Calculated properties

Calculations on W2CuP3 (No. 12) with r2SCAN yield an E_form of -0.29 eV atom⁻¹.

With r2SCAN, we obtain for RaVS3 (No. 36) an E_form of -1.64 eV atom⁻¹.